Calculations on HgMgS2 in P3m1 (+2% uniaxial strain along [0001]) with PBE0@PBE yield a calculated band gap E_g of 2.33 eV.